DFT results

At the an optimally tuned hybrid level, ErCu₃Se₃ (space group P3̄1m) (remark: 4f levels left out) shows a theoretical energy band gap of 2.1 eV. According to r2SCAN, Hg3In (space group Pm-3m) has a heat of formation of 0.0 eV atom⁻¹. At the r2SCAN level, SrGa₂O₄ (strontium gallate) (space group Pnma) shows a density of 6.28 g/cm^3 and a cohesive energy of the solid of 5.05 eV atom⁻¹. According to r2SCAN, MgTa₂Pd₉ (space group I4/mmm) has a shear modulus μ of 74 GPa and a Young's modulus of 197 GPa.